Simulation summary

TlLi2ICl2 (I-42m) / rMS-RPBEl / ΔE_f: -1.34 eV per atom
Ni7PdPtCo3 (Pmmm) / SevenNet-l3i5 (machine-learned potential) / ΔE_f: 0.04 eV per atom
Ba4AsO6 (R-3c) / GGA-PBEsol / ΔE_f: -2.29 eV per atom
Au3AgPd2Cr2 (Fmmm) / rVV10 (remark: doubtful: it includes the strain energy of another functional's geometry) / ΔE_f: 0.05 eV per atom
V2TaHfC4 (C2/m) / GGA-PBEsol / ΔE_f: -0.64 eV per atom
MoMnSc2O6 (R3) / GGA-PBEsol (remark: doubtful) / ΔE_f: -2.57 eV per atom
Sn2PtS3Se3 (P3m1) / r2SCAN+D3(BJ) / ΔE_f: -0.48 eV per atom
PdMn4Sc5 (P4/mmm) / GGA-PBEsol / ΔE_f: -0.08 eV per atom
Co2GdGe2 (I4/mmm) / HSE06 (remark: doubtful: it includes the strain energy of another functional's geometry) / ΔE_f: -0.43 eV per atom
Bi4AgNi (P4/mmm) / HSE06 (remark: doubtful: it includes the strain energy of another functional's geometry) / ΔE_f: 0.03 eV per atom
CaMgPH (P63mc) / MACE-MPA-0 (machine-learned potential) / ΔE_f: -0.83 eV per atom
InAl5As4Bi2 (P3m1) / SCAN (remark: doubtful: it includes the strain energy of another functional's geometry) / ΔE_f: -0.28 eV per atom
PbHgSe (P3m1) / r²SCAN / ΔE_f: -0.35 eV per atom
GeSiC3 (Imm2) / rMS-RPBEl (remark: doubtful: it includes the strain energy of another functional's geometry) / ΔE_f: 0.49 eV per atom
MoZr4C4 (I4/m) / GGA-PBEsol / ΔE_f: -0.74 eV per atom
AlNi2CaAs (I-4m2) / HSE06 (remark: doubtful: it includes the strain energy of another functional's geometry) / ΔE_f: -0.49 eV per atom